r²SCAN run on TiIrGe (space group #187), -0.75% uniaxial strain along [0001] (remark: without LO-TO splitting) finished: highest optical phonon frequency at Γ = 260 cm-1